DFT results

Calculations on the (112) surface of La2TaVO6 (P2_1/c, monoclinic) with DFT (r2SCAN) yield a surface energy of 1.02 J/m².